Calculated properties

A nanosheet of LiO₂Cl was studied in MS2, where its electron affinity equals 1.15 eV.
A sheet of H2P2ZrO6 was studied in HSE06, where its electron affinity equals 1.55 eV.
Within LDA, the (001) surface of Pb2CdS3 (space group Immm) (18.2 Å film) is found to have an electron affinity of 4.01 eV.
Within HSE06, CaMgSb₂(100) surface (space group Pmmn) (4.4 Å film) is found to have an electron affinity of 3.69 eV.
Ca₂AsH(100) surface (space group P4/nmm) (10.9 Å film) was studied in HSE06, where its electron affinity equals 1.49 eV.
In₂AsSb(110) surface (space group I4̄2d) (8.9 Å film) was studied in r²SCAN, where its electron affinity equals 3.87 eV.
β-KBH₄(100) surface (7.0 Å film) was studied in LAK, where its electron affinity equals 0.92 eV.
Rb₂Cd₂SSe₂(110) surface (space group C2/m) (8.1 Å film) was studied in r2SCAN+D3(BJ)-ATM, where its electron affinity equals 2.11 eV.
Within r²SCAN, GaSiO₃(112̄0) surface (space group P3̄1m) (7.0 Å film) is found to have an electron affinity of 3.81 eV.
Within HSE06, the (11-20) surface of In5P3As2 (space group R-3m) (3.9 Å film) (remark: doubtful) is found to have an electron affinity of 4.45 eV.
Li₂TaO₃(010) surface (space group C2/m) (13.2 Å film) was studied in r²SCAN, where its electron affinity equals 2.80 eV.
A sheet of SnI2O6F2 (space group P21) (2 layers) was studied in TM (remark: doubtful), where its electron affinity equals 3.52 eV.
Within vdW-DF-cx, a sheet of Hf3TiS3Se5 (space group Pm) (1 layer) is found to have an electron affinity of 5.39 eV.
LuH₂O₂Cl(010) surface (space group P2₁/m) (5.2 Å film) was studied in GGA-PBEsol, where its electron affinity equals 2.82 eV.
A nanosheet of MoTlOCl₄ was studied in LDA, where its electron affinity equals 5.78 eV.
Ga₃NPSb(112̄0) surface (space group P3m1) (7.5 Å film) was studied in HSE06, where its electron affinity equals 4.15 eV.